Computed values

| crystal | space group | system | functional | remark | result |
|---|---|---|---|---|---|
| AlGa₃P₄ | P4̄3m | substitutional Ba impurity at the Ga site, ordered compound, μi set to the pure elements | HSE | not checked against measurements | formation energy with Fermi level in mid gap 2.46 eV; most stable charge with Fermi level in mid gap -1 e; formation energy with Fermi level at valence band top (charge +1) 2.31 eV; formation energy with Fermi level at valence band top (charge 0) 2.64 eV; formation energy with Fermi level at valence band top (charge -1) 3.60 eV |
| Ge4Se3S | P-1 | Ta on Ge's site, an ordered alloy, on the 2i site with 1 S + 2 Se neighbours at a mean 2.53 Å, with the pure elements as reservoirs | HSE | a hybrid suits this metal reservoir poorly; not checked against measurements | formation energy with Fermi level in mid gap 0.61 eV; most stable charge with Fermi level in mid gap 0.00 e; formation energy with Fermi level at valence band top (charge +3) -0.58 eV; formation energy with Fermi level at valence band top (charge +2) -0.49 eV; formation energy with Fermi level at valence band top (charge +1) -0.12 eV; formation energy with Fermi level at valence band top (charge 0) 0.61 eV |
| wurtzite InN | - | substitutional Br impurity at the N site, μi = μi(pure element) for every species | HSE | an unsure finite-size correction; not checked against measurements | formation energy with Fermi level in mid gap -1.58 eV; most stable charge with Fermi level in mid gap 2 e; formation energy with Fermi level at valence band top (charge +2) -2.26 eV |
| cubic O₃Sc₂ | Ia3̄ | substitutional Ca impurity at the Sc site, site 8a, first shell 6 × O at 2.12 Å on average, μi = μi(elemental) | HSE | a hybrid suits this metal reservoir poorly; not checked against measurements | formation energy with Fermi level in mid gap 2.85 eV; most stable charge with Fermi level in mid gap -1 e; formation energy with Fermi level at valence band top (charge +2) 3.59 eV; formation energy with Fermi level at valence band top (charge +1) 3.87 eV; formation energy with Fermi level at valence band top (charge -1) 5.70 eV |
| galena (PbS) | Fm-3m | H on S's site, with the pure elements as reservoirs | r2SCAN+rVV10 with HSE06 band edges | not checked against measurements | formation energy with Fermi level in mid gap 2.33 eV; most stable charge with Fermi level in mid gap 1 e |
| Al₄AsSb₃ | P4̄3m | Ni interstitial, ordered compound, μi set to the pure elements | rev-vdW-DF2 with HSE06 band edges | a lower state may be missing; not checked against measurements | formation energy with Fermi level in mid gap 1.07 eV; most stable charge with Fermi level in mid gap 0.00 e |
| O₆Pb₂TiZr | R3m | substitutional As impurity at the O site, 9b lattice site, coordination shell of 1 zirconium, 1 titanium and 1 lead atoms, mean distance 2.19 Å, atoms exchanged with pure elemental reservoirs | HSE | not checked against measurements | formation energy with Fermi level in mid gap 5.47 eV; most stable charge with Fermi level in mid gap 5 e; formation energy with Fermi level at valence band top (charge +5) -4.33 eV; formation energy with Fermi level at valence band top (charge +3) -0.03 eV; formation energy with Fermi level at valence band top (charge -1) 8.74 eV |
| AlInP₂ | P4̄m2 | substitutional H impurity at the P site, μi = μi(pure element) for every species | HSE | not checked against measurements | formation energy with Fermi level in mid gap 3.02 eV; most stable charge with Fermi level in mid gap 0.00 e; formation energy with Fermi level at valence band top (charge +2) 1.47 eV; formation energy with Fermi level at valence band top (charge 0) 3.02 eV; formation energy with Fermi level at valence band top (charge -1) 4.74 eV; formation energy with Fermi level at valence band top (charge -2) 6.74 eV |
| tetragonal PbTiO3 | P4mm | K on Ti's site, with the pure elements as reservoirs | r2SCAN with HSE06 band edges | not converged with the cell's size; not checked against measurements | formation energy with Fermi level in mid gap 7.06 eV; most stable charge with Fermi level in mid gap -3 e |
| ceria (CeO₂) | - | B interstitial, μi = μi(pure element) for every species | r2SCAN with HSE06 band edges | a lower state may be missing; not checked against measurements | formation energy with Fermi level in mid gap -2.07 eV; most stable charge with Fermi level in mid gap 3 e |
| rutile MgF2 | P42/mnm | interstitial W, with the pure elements as reservoirs | rev-vdW-DF2 with HSE06 band edges | a lower state may be missing; an unsure finite-size correction; not checked against measurements | formation energy with Fermi level in mid gap 7.69 eV; most stable charge with Fermi level in mid gap 3 e |
| greenockite (CdS) | - | substitutional Rh impurity at the Cd site, μi = μi(pure element) for every species | r2SCAN+rVV10 with HSE06 band edges | not checked against measurements | formation energy with Fermi level in mid gap 2.36 eV; most stable charge with Fermi level in mid gap 0.00 e |
| zinc-blende CdTe | - | Ar interstitial, μi = μi(pure element) for every species | r2SCAN+rVV10 with HSE06 band edges | a lower state may be missing; not checked against measurements | formation energy with Fermi level in mid gap 1.66 eV; most stable charge with Fermi level in mid gap 0.00 e |
| AlGaSb₂ | P4̄m2 | substitutional W impurity at the Ga site, ordered compound, μi set to the pure elements | rev-vdW-DF2 with HSE06 band edges | not checked against measurements | formation energy with Fermi level in mid gap 4.10 eV; most stable charge with Fermi level in mid gap 1 e |
| CdMg₃Te₄ | P4̄3m | substitutional S impurity at the Te site, ordered compound, μi set to the pure elements | r2SCAN+rVV10 with HSE06 band edges | not checked against measurements | formation energy with Fermi level in mid gap -0.78 eV; most stable charge with Fermi level in mid gap 0.00 e |
| MgSe₄Zn₃ | P4̄3m | substitutional Co impurity at the Zn site, ordered compound, μi set to the pure elements | r2SCAN with HSE06 band edges | not checked against measurements | formation energy with Fermi level in mid gap 1.15 eV; most stable charge with Fermi level in mid gap 0.00 e |
| Si2CN4 | Aea2 | vanadium (V, which isn't a vacancy) on Si's site, with the pure elements as reservoirs | r2SCAN with HSE06 band edges | not checked against measurements | formation energy with Fermi level in mid gap 1.55 eV; most stable charge with Fermi level in mid gap 0.00 e |
| Al₇N₈Sc | Cm | substitutional vanadium impurity at the Al site, ordered alloy, Wyckoff position 2a, coordinated by 4 N at an average distance of 1.91 Å, chemical potentials referenced to the elemental phases | rev-vdW-DF2 with HSE06 band edges | not checked against measurements | formation energy with Fermi level in mid gap 1.98 eV; most stable charge with Fermi level in mid gap 1 e |
| rhombohedral Bi₂Te₃ | - | Co interstitial, μi = μi(pure element) for every species | r2SCAN+rVV10 with HSE06 band edges | a lower state may be missing; not checked against measurements | formation energy with Fermi level in mid gap 0.97 eV; most stable charge with Fermi level in mid gap 1 e |
| AlAs₈Ga₇ | F4̄3m | substitutional Re impurity at the Al site, ordered compound, μi set to the pure elements | HSE | a hybrid suits this metal reservoir poorly; not checked against measurements | formation energy with Fermi level in mid gap 3.51 eV; most stable charge with Fermi level in mid gap 0.00 e; formation energy with Fermi level at valence band top (charge +1) 3.21 eV; formation energy with Fermi level at valence band top (charge 0) 3.51 eV |
| S₃SeZn₄ | P4̄3m | substitutional B impurity at the Se site, ordered compound, μi set to the pure elements | r2SCAN with HSE06 band edges | not checked against measurements | formation energy with Fermi level in mid gap 5.77 eV; most stable charge with Fermi level in mid gap -1 e |
| tetragonal BaO₃Ti | - | substitutional Li impurity at the Ba site, μi = μi(pure element) for every species | rev-vdW-DF2 with HSE06 band edges | the perfect host is probably unstable at 0 K; not checked against measurements | formation energy with Fermi level in mid gap 3.91 eV; most stable charge with Fermi level in mid gap -1 e |
| InAl3P4 | P-43m | Ba on In's site, an ordered alloy, with the pure elements as reservoirs | rev-vdW-DF2 with HSE06 band edges | not converged with the cell's size; not checked against measurements | formation energy with Fermi level in mid gap 1.52 eV; most stable charge with Fermi level in mid gap -1 e |
| ZnTe | F-43m | Br on Te's site, with the pure elements as reservoirs | r2SCAN+rVV10 with HSE06 band edges | not checked against measurements | formation energy with Fermi level in mid gap 0.37 eV; most stable charge with Fermi level in mid gap 1 e |